Computed values

formula & space group & theory & Re ε$_{r}$ at 633 nm wavelength & imaginary part of the dielectric constant at a wavelength of 633 nm \\
\hline
Ti3NiIr2InAl2 & Amm2 & DFT (r2SCAN) & 2.8 & 27 \\
Ba$_{2}$AgO$_{2}$F$_{2}$ & I4/mmm & DFT (r2SCAN) & 0.90 & 0.73 \\
YAu3Ga3 & P21/m & DFT (r2SCAN) & -4.0 & 24 \\
Ta$_{2}$NiRh$_{2}$ & Cmc2$_{1}$ & DFT (r2SCAN) & 11 & 18 \\
Hf$_{2}$Zn$_{3}$Ga$_{3}$ & Pmmm & DFT (r2SCAN) & 16 & 22 \\
Y$_{3}$Mg$_{3}$PtCuZn & P$\bar{6}$ & DFT (r2SCAN) & -8.4 & 17 \\
Rb$_{6}$Au$_{2}$OF & R$\bar{3}$m & r²SCAN+rVV10 & 2.1 & 1.1 \\
ThGeN & P21/m & DFT (r2SCAN) & 12 & 4.1 \\
Y$_{4}$S$_{3}$ & R$\bar{3}$m & r²SCAN+rVV10 & -9.5 & 8.6 \\
Ba$_{3}$Cd$_{2}$As$_{4}$ & C2/m & r²SCAN+rVV10 & 16 & 4.3 \\
Th$_{2}$CmO$_{6}$ & P$\bar{3}$m1 & DFT (r2SCAN) & 4.2 & 1.5 \\
Sc$_{3}$GaS$_{2}$ & Immm & DFT (r2SCAN) & 1.0 & 14 \\